Calculated properties

PBE+D3(BJ) gives the (100) facet of θ-alumina (d_slab = 17.0 Å) an ionisation energy of 6.73 eV.
DFT-LDA predicts that a substitutional Sc impurity at the In site (ScIn) (site 1 of 3) in In3GaO6 (space group R3, No. 146) (on 1 of 12 sublattice sites) has a computed largest Eg near the Fermi energy of 1.498 eV and a computed HOMO-LUMO gap of 1.498 eV.
GGA-PBEsol gives a (001) film of MnO (about 11 Å thick, with Fe for the outermost Mn) a magnetization M of 2.06 μB per atom.
revPBE gives the (10-10) surface of Mg2CdO3 (space group P-3m1) (5.3 Å film) an electron work function of 2.47 eV.